According to LDA on PBEsol geometries, Ti₅₄W₃₆N₁₀ as a non-crystalline solid (structure obtained by quenching the liquid) (remark: a learned potential made the glass) has a g(EF) of 0.96 states/(eV atom).

According to PBEsol on rescaled r2SCAN geometries, a self-supporting film (orientation (100), thickness 1.24 nm) of AlNb₃ (Pm3̄n) (9 atomic planes, Al/Nb termination top and bottom) (remark: functionals differ widely on its moments) has a Fermi-level DOS per atom of 1.31 states/(eV atom).

According to PBEsol on rescaled r2SCAN geometries, a self-supporting film (orientation (001), thickness 1.11 nm) of NiSi (Pnma) (16 atomic planes, both surfaces ending in Si 0.59 Å above the adjacent Ni plane as cut, ordered Cl overlayer adsorbed on the upper surface at a coverage of 5.9 atoms nm⁻²) has a N(EF) per atom of the conductor of 0.402 states/(eV atom).

According to PBEsol, random substitution of iridium by titanium in Ir (Fm3̄m) (defect-to-lattice-site ratio 2.9:100) has a Fermi-level DOS per atom of 0.88 states/(eV atom).

According to PBEsol, chemical (antisite) disorder in ScAl₂ (Fd3̄m) (S_LRO = 0.01, versus 1 for the ordered crystal and 0 for random site occupancy) (remark: the lattice partly rebuilt itself on relaxing; a cell changed shape, which a film might not allow) has a Fermi-level DOS per atom of 0.66 states/(eV atom) and an energy per atom relative to the perfect crystal of 0.253 eV atom⁻¹.

According to r²SCAN, a free-standing 0.78 nm thick (10-11) film of NbSi2 (P6222) (20 atomic layers, both faces Si-terminated and cut 0.67 Å above the next Si layer) (remark: partly reconstructed from the ideal cut) has a Fermi-level DOS per atom of 0.255 states/(eV atom).

According to PBEsol on rescaled r2SCAN geometries, a self-supporting film (orientation (0001), thickness 0.65 nm) of Os (P6₃/mmc) (thickness: 3 atomic layers, adsorbate: F (ordered, top side only), coverage: 7.7 atoms/nm²) has a N(EF) per atom of the conductor of 0.577 states/(eV atom).

According to LDA on PBEsol geometries, amorphous Ti45Si30N25 (melt-quenched) (remark: a learned potential made the glass) has a g(EF) of 0.49 states/(eV atom).

According to PBEsol on rescaled r2SCAN geometries, a freestanding 0.58-nm-diameter nanowire oriented along the [0001] direction of Ti (P6₃/mmc) (7 atoms per period) (remark: partly reconstructed from the ideal cut; a lower magnetic state may have been missed) has a Fermi-level DOS per atom of 1.49 states/(eV atom).

According to r2SCAN on PBEsol geometries, random substitution of aluminum by titanium in AlRh (Pm3̄m) (Al-site fraction 6%, overall site fraction 2.8/100) has a Fermi-level DOS per atom of 0.27 states/(eV atom).

At the r2SCAN on PBEsol geometries level, random substitution of molybdenum by silver in Mo (Im3̄m) (defect-to-lattice-site ratio 3.0:100) shows a Fermi-level DOS per atom of 0.54 states/(eV atom).

At the r2SCAN on PBEsol geometries level, randomly placed Ti atoms on Al sites in NiAl (Pm-3m) (11.8 per 100 lattice sites, or 24% of the Al sites) shows a Fermi-level DOS per atom of 0.46 states/(eV atom).

According to PBEsol + non-self-consistent spin-orbit coupling on rescaled r2SCAN geometries, a free-standing 1.17 nm thick (001) film of TaAs (I41md) (8 atomic layers, unlike faces with the top one Ta-terminated, with 8.4 H atoms/nm² adsorbed in an ordered layer on the top face) has a N(EF) per atom of the conductor of 0.516 states/(eV atom).

According to RPBE on rescaled r2SCAN geometries, a free-standing 3.16 nm thick (010) film of HfSi2 (Cmcm) (21 atomic layers, both faces Si-terminated and cut 2.10 Å above the next Hf layer) has a Fermi-level DOS per atom of 0.283 states/(eV atom).

According to LDA on PBEsol geometries, randomly placed Cu atoms on W sites in WC (P-6m2) (2.9 per 100 lattice sites, or 6% of the W sites) has a Fermi-level DOS per atom of 0.22 states/(eV atom).

At the RPBE on rescaled r2SCAN geometries level, a self-supporting film (orientation (110), thickness 2.97 nm) of AlOs (Pm3̄m) (14-layer slab) shows a Fermi-level DOS per atom of 0.761 states/(eV atom).